Simulation summary

the isolated neutral H–Bi diatomic system (lowest electronic state found, relative to the separate atoms) was studied in scalar-relativistic PBE0 (remark: not checked against measurements), where its E_int at R = 0.07 Å equals 8885.9 eV, its E_int at R = 0.1 Å equals 5054.6 eV, its E_int at R = 0.125 Å equals 3444.5 eV, its E_int at R = 0.15 Å equals 2452.5 eV, its E_int at R = 0.2 Å equals 1369.8 eV and its E_int at R = 0.25 Å equals 851.5 eV. Within scalar-relativistic PBE0, the isolated neutral Zn–Br diatomic system (lowest electronic state found, relative to the separate atoms) (remark: not checked against measurements) is found to have an E_int at R = 1.2 Å of 43.63 eV, an E_int at R = 1.3 Å of 27.62 eV, an E_int at R = 1.4 Å of 17.12 eV, an E_int at R = 1.5 Å of 10.18 eV, an E_int at R = 1.6 Å of 5.593 eV and an E_int at R = 1.8 Å of 0.665 eV. Within scalar-relativistic MP2, an isolated pair of neutral B and Os atoms (lowest electronic state found, relative to the separate atoms) (remark: not checked against measurements; lacks spin-orbit coupling, which matters here) is found to have an E_int at R = 1.3 Å of 2.894 eV, an E_int at R = 1.4 Å of -1.002 eV and an E_int at R = 1.5 Å of -3.243 eV. Within scalar-relativistic LDA, an isolated pair of neutral S and Tc atoms (lowest electronic state found, relative to the separate atoms) (remark: not checked against measurements) is found to have an E_int at R = 1.2 Å of 36.61 eV, an E_int at R = 1.3 Å of 20.97 eV, an E_int at R = 1.4 Å of 10.60 eV, an E_int at R = 1.5 Å of 3.965 eV, an E_int at R = 1.6 Å of -0.180 eV and an E_int at R = 1.8 Å of -4.218 eV. Within scalar-relativistic r2SCAN, the isolated neutral Cu–Nb diatomic system (lowest electronic state found, relative to the separate atoms) (remark: not checked against measurements) is found to have an E_int at R = 0.3 Å of 7676.5 eV, an E_int at R = 0.35 Å of 5150.5 eV, an E_int at R = 0.4 Å of 3583.8 eV, an E_int at R = 0.45 Å of 2549.1 eV, an E_int at R = 0.5 Å of 1866.0 eV and an E_int at R = 0.6 Å of 1026.1 eV. the isolated neutral Be–Sc diatomic system (lowest electronic state found, relative to the separate atoms) was studied in scalar-relativistic MP2 (remark: not checked against measurements), where its E_int at R = 1.4 Å equals 5.996 eV, its E_int at R = 1.5 Å equals 4.696 eV, its E_int at R = 1.6 Å equals 3.635 eV and its E_int at R = 2 Å equals 1.267 eV. Within scalar-relativistic LDA, the isolated neutral Ga–Ru diatomic system (lowest electronic state found, relative to the separate atoms) (remark: not checked against measurements) is found to have an E_int at R = 1.3 Å of 33.17 eV, an E_int at R = 1.4 Å of 19.70 eV, an E_int at R = 1.5 Å of 10.89 eV, an E_int at R = 1.6 Å of 5.039 eV, an E_int at R = 1.8 Å of -0.915 eV and an E_int at R = 2 Å of -2.988 eV. Within scalar-relativistic Hartree-Fock, the isolated neutral C–F diatomic system (lowest electronic state found, relative to the separate atoms) (remark: not checked against measurements) is found to have an E_int at R = 0.6 Å of 74.44 eV, an E_int at R = 0.7 Å of 35.22 eV, an E_int at R = 0.8 Å of 15.53 eV, an E_int at R = 0.9 Å of 4.990 eV, an E_int at R = 1 Å of -0.237 eV and an E_int at R = 1.1 Å of -2.588 eV. the isolated neutral Na–Mo diatomic system (lowest electronic state found, relative to the separate atoms) was studied in scalar-relativistic Hartree-Fock (remark: not checked against measurements), where its E_int at R = 0.2 Å equals 8714.2 eV, its E_int at R = 0.25 Å equals 5396.1 eV, its E_int at R = 0.3 Å equals 3514.7 eV, its E_int at R = 0.35 Å equals 2406.7 eV, its E_int at R = 0.4 Å equals 1721.9 eV and its E_int at R = 0.45 Å equals 1268.9 eV. Within scalar-relativistic Hartree-Fock, the isolated neutral Ar–W diatomic system (lowest electronic state found, relative to the separate atoms) (remark: not checked against measurements; lacks spin-orbit coupling, which matters here) is found to have an E_int at R = 1.6 Å of 15.90 eV, an E_int at R = 1.8 Å of 8.064 eV, an E_int at R = 2 Å of 4.062 eV, an E_int at R = 2.2 Å of 2.169 eV, an E_int at R = 2.4 Å of 1.248 eV and an E_int at R = 2.6 Å of 0.766 eV. Within scalar-relativistic MP2, the isolated neutral Ca–Nb diatomic system (lowest electronic state found, relative to the separate atoms) (remark: not checked against measurements; less sure, as one determinant describes the pair poorly) is found to have an E_int at R = 2 Å of 1.938 eV, an E_int at R = 2.2 Å of 0.712 eV and an E_int at R = 2.4 Å of 0.000 eV. the isolated neutral Ca–Cs diatomic system (lowest electronic state found, relative to the separate atoms) was studied in scalar-relativistic ωB97M-V (remark: not checked against measurements), where its E_int at R = 0.6 Å equals 1060.0 eV, its E_int at R = 0.7 Å equals 640.3 eV, its E_int at R = 0.8 Å equals 415.1 eV, its E_int at R = 0.9 Å equals 282.8 eV, its E_int at R = 1 Å equals 197.1 eV and its E_int at R = 1.1 Å equals 136.9 eV.